First-principles data

r²SCAN gives monoclinic ErNaO2 (space group C2/c) (at 600 kelvin) a κ_lat (a axis) of 2.6 W/m·K, a lattice thermal conductivity along the b axis of 2.6 W/m·K and a lattice thermal conductivity along the c axis of 3.2 W/m·K.

r²SCAN predicts that rhombohedral AlLu3O6 (space group R-3) (at 600 kelvin) has a κ_lat (a axis) of 5.5 W/m·K, a lattice thermal conductivity along the b axis of 5.5 W/m·K and a lattice thermal conductivity along the c axis of 4.8 W/m·K.

r²SCAN predicts that orthorhombic GaScMnS4 (space group Pnma) (at 300 kelvin) has a lattice component of thermal conductivity (κl) of 3.1 W/m·K, an isotopically pure lattice thermal conductivity of 3.1 W/m·K, a polycrystalline lattice thermal conductivity (100 nm grain size) of 2.0 W/m·K, a lattice component of thermal diffusivity of 1.7 mm²/s, a constant-volume volumetric heat capacity ρc_v of 1.82 MJ/(m³ K) and a heat-capacity-weighted anharmonic linewidth (% of frequency) of 2.6.

r²SCAN gives tetragonal ordered Ba0.75Ca0.25F2 (space group I4/mmm) (at 300 kelvin) a κ_lat (a axis) of 2.5 W/m·K, a lattice thermal conductivity along the b axis of 2.5 W/m·K and a lattice thermal conductivity along the c axis of 2.3 W/m·K.

r²SCAN+rVV10 predicts that rhombohedral SmKS2 (space group R-3m) (at 600 kelvin) has a κ_lat (a axis) of 2.7 W/m·K, a lattice thermal conductivity along the b axis of 2.7 W/m·K and a lattice thermal conductivity along the c axis of 1.3 W/m·K.

r²SCAN gives tetragonal Ni4Ti2HfSb4 (space group I-42m) (at 300 kelvin) a κ_lat (a axis) of 8.9 W/m·K, a lattice thermal conductivity along the b axis of 8.9 W/m·K and a lattice thermal conductivity along the c axis of 9.0 W/m·K.

r²SCAN predicts that monoclinic SnRhS (space group P2_1/c) (at 600 kelvin) has a κ_lat (a axis) of 6.9 W/m·K, a lattice thermal conductivity along the b axis of 6.5 W/m·K and a lattice thermal conductivity along the c axis of 6.9 W/m·K.

r²SCAN+rVV10 gives tetragonal BaGeP2 (space group I-42d) (at 300 kelvin) a κ_lat (a axis) of 1.9 W/m·K, a lattice thermal conductivity along the b axis of 1.9 W/m·K and a lattice thermal conductivity along the c axis of 1.2 W/m·K.

r²SCAN predicts that Be2Ge2AsP3 (space group C2) (at 300 K) has a lattice component of thermal conductivity (κl) of 52 W/m·K, an isotopically pure lattice thermal conductivity of 58 W/m·K, a polycrystalline lattice thermal conductivity (100 nm grain size) of 13 W/m·K, a lattice component of thermal diffusivity of 28 mm²/s, a constant-volume volumetric heat capacity ρc_v of 1.85 MJ/(m³ K) and a heat-capacity-weighted anharmonic linewidth (% of frequency) of 0.26.

r²SCAN gives BaGd2O4 (space group Fd-3m) (at 300 K) a lattice component of thermal conductivity (κl) of 8.4 W/m·K, an isotopically pure lattice thermal conductivity of 8.4 W/m·K, a polycrystalline lattice thermal conductivity (100 nm grain size) of 4.3 W/m·K, a lattice component of thermal diffusivity of 4.3 mm²/s, a constant-volume volumetric heat capacity ρc_v of 1.95 MJ/(m³ K) and a heat-capacity-weighted anharmonic linewidth (% of frequency) of 2.7.

r²SCAN gives AgZn2GaS4 (space group I-42m) (at 300 K) a κ_lat (a axis) of 4.8 W/m·K, a lattice thermal conductivity along the b axis of 4.8 W/m·K and a lattice thermal conductivity along the c axis of 4.2 W/m·K.

r²SCAN predicts that double perovskite RuDySr2O6 (at 300 kelvin) has a lattice component of thermal conductivity (κl) of 3.2 W/m·K, an isotopically pure lattice thermal conductivity of 3.2 W/m·K, a polycrystalline lattice thermal conductivity (100 nm grain size) of 2.4 W/m·K, a lattice component of thermal diffusivity of 1.3 mm²/s, a constant-volume volumetric heat capacity ρc_v of 2.47 MJ/(m³ K) and a heat-capacity-weighted anharmonic linewidth (% of frequency) of 2.8.